DFT results

- planar-constrained hexagonal h-AlN with 27.1% of the cations replaced by Sc, Al₃₅Sc₁₃N₄₈ SQS supercell, one configuration, coherent with wurtzite (0001) at 0% biaxial strain: r2SCAN+rVV10 (remark: not checked against measurements) relative energy (wurtzite film = 0) 273.6 meV per formula unit
- planar-constrained hexagonal h-AlN with 8.33% of the cations replaced by B, Al₄₄B₄N₄₈ SQS supercell, one configuration, coherent with wurtzite (0001) at -3% biaxial strain: HSE06 on r2SCAN+rVV10 geometries (remark: not checked against measurements) relative energy (wurtzite film = 0) 582.1 meV per formula unit